Q: What does r2SCAN ΔSCF give for an Al atom (bonded to 11 Ti at 2.81 to 2.97 Å; 3.1 Å from the defect's centre; 4.1 Å into the electrode from the electrode's other outer plane) at a Ti vacancy (4.1 Å into the electrode from the electrode's outer plane) in a stack of monoclinic HfO2(001) between Ti3AlC(001) electrodes (remark: atoms' shifts narrowly missed their lab check; one small model of the interface; the stack's own moments are left out)?
A: The core-level Al 2p binding energy (from the Fermi level, calibrated to one measured line) is 71.90 eV.